Crystal & Symmetry & System & Method & Remark & Result & observed \\
\hline
alpha-Al2O3 & R-3c & N on O's site, net spin 0 μB at charge +3 and 1 μB at charge +2 & DFT (r2SCAN) & it has rearranged away from the named sites; one charge would lose its carrier to a band; this method missed its lab check & transition level ε(2+/3+) measured from the VBM -0.06 eV; transition level ε(2+/3+) measured down from the CBM 7.21 eV & - \\
gallium arsenide (GaAs) & - & $\mathrm{Se_{As}}$–$\mathrm{Va_{As}}$ pair, total spin moment of 0 μB in the +2 charge state and 1 μB in the +1 charge state & DD-r2SCAN & one charge is never the lowest (negative U); the pair isn't bound at some charges & transition level ε(+/2+) measured from the VBM 0.54 eV; transition level ε(+/2+) measured down from the CBM 0.81 eV & - \\
lone Al adatom on free-standing phosphorene-like (puckered) monolayer SnS & - & - & rev-vdW-DF2 & such values missed their lab check & transition level ε(+/2+) measured from the VBM -0.34 eV; transition level ε(+/2+) measured down from the CBM 1.85 eV; vacuum-referenced (+2/+1) charge transition level -5.13 eV; transition level ε(−/+) measured from the VBM 1.31 eV; transition level ε(−/+) measured down from the CBM 0.20 eV; vacuum-referenced (+1/-1) charge transition level -3.48 eV & - \\
beta-gallium oxide & C2/m & $\mathrm{Ca_{Ga}}$–$\mathrm{Va_{O}}$ pair, CN(O site) = 3 Ga at 1.91 Å on average, CN(Ga site) = 6 O at 2.00 Å on average, total moment 1 μ_B in the 0 charge state and 0 μ_B in the -1 charge state, using the metastable structure of the -1 charge state & HISS & one charge is never the lowest (negative U); this method missed its lab check & transition level ε(−/0) measured from the VBM 3.99 eV; transition level ε(−/0) measured down from the CBM 1.40 eV & - \\
Aurivillius-phase strontium bismuth tantalate & Cmc2$_{1}$ & $\mathrm{Pt_{Ta}}$ & r2SCAN with HSE06 band edges & spin-orbit coupling matters here, and is left out; less sure for a partly filled d or f shell; a lower state may be missing; the host's gap is unsure & transition level ε(3−/−) measured from the VBM 3.40 eV; transition level ε(3−/−) measured down from the CBM 0.37 eV & - \\
α-quartz silica & P3$_{2}$21 & $\mathrm{Ga_{Si}}$–$\mathrm{Ga_{Si}}$ pair, ground-state structure at each charge state q & hybrid DFT (HSE06) & not checked against measurements & transition level ε(−/0) measured from the VBM 1.47 eV; dε(0/-1)/dP, referenced to the VBM -46 meV/GPa; shift per unit pressure of the (0/-1) trap depth measured from the conduction band edge, E$_{C}$ − E$_{T}$ 151 meV/GPa & - \\
zinc-blende InSb & F-43m & interstitial Ag & r2SCAN+rVV10 with HSE06 band edges + a hydrogenic model with r2SCAN's band mass & an unsure finite-size correction; a lower state may be missing; spin-orbit coupling matters here, and is left out; less sure for a partly filled d or f shell; this method missed its lab check & transition level ε(0/+) measured from the VBM 0.36 eV; transition level ε(0/+) measured down from the CBM 0.00 eV & - \\
BN & F-43m & Mg on B's site next to Mg on B's site, in its lowest form at each charge & hybrid DFT (HSE06) & the pair may not be bound; not checked against measurements & transition level ε(2−/−) measured from the VBM 1.88 eV; dε(-1/-2)/dP, referenced to the VBM 4 meV/GPa; shift per unit pressure of the (-1/-2) trap depth measured from the conduction band edge, E$_{C}$ − E$_{T}$ -1 meV/GPa & - \\
silicon (Si) & - & $\mathrm{C_{Si}}$–$\mathrm{Cr_{i}}$ pair, total magnetization (μB): 5 for q = +1, 4 for q = 0, metastable minimum for q = +1 & hybrid DFT (HSE06) & the pair isn't bound at some charges & transition level ε(0/+) measured from the VBM 0.48 eV; transition level ε(0/+) measured down from the CBM 0.66 eV & - \\
an extra Co atom in densified amorphous SiO2 & - & mean over cells' lowest sites & DFT (r2SCAN) & not checked against measurements; the glass is a bond-switching model & transition level ε(+/2+) measured from the VBM 2.14 eV; transition level ε(0/+) measured from the VBM 3.89 eV; transition level ε(−/0) measured from the VBM 4.79 eV & - \\
zinc selenide (ZnSe) & - & $\mathrm{Au_{Zn}}$, total spin moment of 1 μB in the 0 charge state and 0 μB in the -1 charge state & DFT (r2SCAN) & this method missed its lab check & transition level ε(−/0) measured from the VBM 0.51 eV; transition level ε(−/0) measured down from the CBM 1.36 eV & ZnSe (F-43m): defect level above the valence band 0.55 eV (for Au, acceptor, approximate value, unstrained ZnSe), defect level above the valence band 550 meV, or 0.55 eV (for Au, acceptor) \\
IGZO (InGaZnO$_{4}$) & P2/m & $\mathrm{Al_{Ga}}$–$\mathrm{Va_{Ga}}$ pair, cation-ordered cell, M = 0 μB at charge -1, M = 1 μB at charge -2, metastable structure in charge state -1 & DD-r2SCAN & one charge is never the lowest (negative U); a lower electronic state was found & transition level ε(2−/−) measured from the VBM 0.18 eV; transition level ε(2−/−) measured down from the CBM 3.91 eV & - \\
MgZn$_{3}$Se$_{4}$ & P$\bar{4}$3m & $\mathrm{P_{Zn}}$, ordered alloy & G₀W₀@r2SCAN + r2SCAN relaxation energies & the host's gap may be too narrow; not converged with the cell's size; not checked against measurements & transition level ε(0/+) measured from the VBM 1.94 eV; transition level ε(−/0) measured from the VBM 2.33 eV & - \\
Zn4SeS3 & P-43m & Ba on Zn's site, an ordered alloy & DD-RSH-CAM & - & transition level ε(0/+) measured from the VBM 0.36 eV; transition level ε(0/+) measured down from the CBM 3.35 eV & - \\
interstitial Ni in amorphous TiO$_{2}$ & - & ground-state site in each structural model, averaged over models & PBEsol on r2SCAN geometries & not checked against measurements; a learned potential made the glass & transition level ε(2+/3+) measured from the VBM 1.03 eV & - \\
aluminum nitride (AlN) & - & $\mathrm{Ge_{Al}}$–$\mathrm{Hf_{Al}}$ pair, ground-state structure at each charge state q & DD-r2SCAN & not checked against measurements & transition level ε(2−/−) measured from the VBM 5.99 eV; dε(-1/-2)/dP, referenced to the VBM 14 meV/GPa; shift per unit pressure of the (-1/-2) trap depth measured from the conduction band edge, E$_{C}$ − E$_{T}$ 30 meV/GPa & - \\
α-bismuth telluride & - & $\mathrm{Si_{i}}$ & hybrid DFT (HSE06) & a lower state may be missing; spin-orbit coupling matters here, and is left out; this method missed its lab check & transition level ε(2+/4+) measured from the VBM 0.34 eV; transition level ε(2+/4+) measured down from the CBM 0.52 eV & - \\
cubic SrTiO3 & Pm-3m & Re on Sr's site & hybrid DFT (HSE06) & spin-orbit coupling matters here, and is left out; less sure for a partly filled d or f shell; the host's gap is unsure & transition level ε(2+/4+) measured from the VBM 2.41 eV; transition level ε(2+/4+) measured down from the CBM 0.92 eV; transition level ε(+/2+) measured from the VBM 3.07 eV; transition level ε(+/2+) measured down from the CBM 0.26 eV & - \\
monoclinic ZrO2 & P21/c & Nb on Zr's site next to Sc on Zr's site, in its lowest form at each charge & hybrid DFT (HSE06) & not checked against measurements & transition level ε(−/0) measured from the VBM 4.06 eV; dε(0/-1)/dP, referenced to the VBM 14 meV/GPa; shift per unit pressure of the (0/-1) trap depth measured from the conduction band edge, E$_{C}$ − E$_{T}$ -17 meV/GPa & - \\
indium phosphide (InP) & - & $\mathrm{Bi_{In}}$, ground-state structure at each charge state q & DFT (r2SCAN) & - & transition level ε(0/+) measured from the VBM 0.49 eV; dε(+1/0)/dP, referenced to the VBM 11 meV/GPa; shift per unit pressure of the (+1/0) trap depth measured from the conduction band edge, E$_{C}$ − E$_{T}$ 74 meV/GPa & - \\
GaAl7N8 & Cm & Mn on Al's site, an ordered alloy, on the 4b site with 4 N neighbours at a mean 1.89 Å & hybrid DFT (HSE06) & less sure for a partly filled d or f shell; the host's gap may be too narrow; this method missed its lab check & transition level ε(+/2+) measured from the VBM 0.65 eV; transition level ε(+/2+) measured down from the CBM 4.58 eV; transition level ε(0/+) measured from the VBM 1.19 eV; transition level ε(0/+) measured down from the CBM 4.03 eV; transition level ε(−/0) measured from the VBM 2.26 eV; transition level ε(−/0) measured down from the CBM 2.97 eV & - \\
bixbyite lanthanum oxide & - & $\mathrm{Ca_{La}}$, 24d site, 6-fold O coordination, mean distance 2.45 Å & hybrid DFT (HSE06) & r2SCAN misplaces the host's 4f levels; the host's gap may be too narrow; not checked against measurements & transition level ε(−/+) measured from the VBM 1.03 eV; transition level ε(−/+) measured down from the CBM 3.92 eV & - \\
monoclinic hafnium oxide & - & $\mathrm{Ba_{Hf}}$–$\mathrm{Ta_{Hf}}$ pair, ground-state structure at each charge state q & DD-r2SCAN & the spin is unsure; the pair may not be bound; not checked against measurements & transition level ε(3−/2−) measured from the VBM 6.12 eV; dε(-2/-3)/dP, referenced to the VBM 28 meV/GPa; shift per unit pressure of the (-2/-3) trap depth measured from the conduction band edge, E$_{C}$ − E$_{T}$ -20 meV/GPa & - \\
argutite (germanium dioxide) & - & vanadium on the Ge site, total spin moment of 1 μB in the 0 charge state and 2 μB in the -1 charge state & hybrid DFT (HSE06) & - & transition level ε(−/0) measured from the VBM 2.68 eV; transition level ε(−/0) measured down from the CBM 1.09 eV & - \\